Simulation summary

With r2SCAN+rVV10, we obtain for the etch step (*O)3SiF + COF2(g) → (*O)2SiF2 + *OCOF (COF2 breaking the Si-O back bond) on hydroxylated (101) face of α-cristobalite (SiO2) bearing 4.9 Q³ silanols per nm² (in-plane cell area of 1.63 nm²) a Si-F distance at the transition state (a bond that the reaction forms) of 1.89 Å, a O-C distance at the transition state (a bond that the reaction forms) of 1.57 Å, a scissile F–C bond length in the transition structure of 1.65 angstrom, a scissile Si–O bond length in the transition structure of 1.79 angstrom and a lower limit of the transition-state imaginary vibrational frequency of 262 cm^-1.
With r2SCAN+rVV10, we obtain for the etch step (*Ge)(*Si)SiF2 + HF(g) → (*Ge)SiF3 + *SiH (HF breaking the Si-Si back bond; once the site has reacted with 1 F2; Ge in place of one of the site's Si neighbours) on F-terminated Si(100)-(2×1) (one F per dimer atom) (in-plane cell area of 1.18 nm²) a Si-F distance at the transition state (a bond that the reaction forms) of 1.81 Å, a Si-H distance at the transition state (a bond that the reaction forms) of 1.87 Å, a scissile F–H bond length in the transition structure of 1.11 angstrom, a scissile Si–Si bond length in the transition-state geometry of 2.76 angstrom and a lower limit of the transition-state imaginary vibrational frequency of 689 cm^-1.
Calculations on the etch step (*Ge)(*GeH)(*Si)Si(OH) + HF(g) + H2O(g) → (*GeH)(*Si)SiF(OH) + *GeH + H2O(g) (HF breaking the Si-Ge back bond, with H2O as the proton's relay) on Si0.5Ge0.5(100) surface with OH on the Si atom and H on the Ge atom of every dimer, on alternating sides of the dimer row (silicon atom with starting bonds of 1.66 Å to oxygen, 2.36 Å to silicon and 2.39 and 2.47 Å to germanium, losing the 2.39 Å bond, 1.22 nm² simulation cell) with r2SCAN+rVV10 (remark: one random arrangement of the alloy) yield a Si-F distance at the transition state (a bond that the reaction forms) of 2.98 Å, a O-H distance at the transition state (a bond that the reaction forms) of 1.09 Å, a Ge-H distance at the transition state (a bond that the reaction forms) of 1.72 Å, a scissile F–H bond length in the transition structure of 1.30 angstrom, a scissile O–H bond length in the transition structure of 1.59 angstrom and a scissile Si–Ge bond length in the transition structure of 2.70 angstrom.
Calculations on the etch step (*N)2(*NH)SiF + HF(g) + HF(g) → (*N)(*NH)SiF2 + *NH + HF(g) (HF breaking the Si-N back bond (to *N), with a second HF as the proton's relay) on β-Si3N4(0001) with a NH2 coverage of 6.0 nm⁻² and a NH coverage of 6.0 nm⁻² (cell area 1.50 nm²) with r2SCAN+rVV10 (remark: the saddle covers only part of the step) yield a Si-F separation at the saddle point (bond formed in the reaction) of 1.65 angstrom, a F-H separation at the saddle point (bond formed in the reaction) of 0.94 angstrom, a N-H separation at the saddle point (bond formed in the reaction) of 1.02 angstrom, a F–H distance at the saddle point, shorter of two bonds broken by the reaction of 2.57 angstrom, a F–H distance at the saddle point, longer of two bonds broken by the reaction of 3.73 angstrom and a Si-N separation at the saddle point (bond broken in the reaction) of 2.34 angstrom.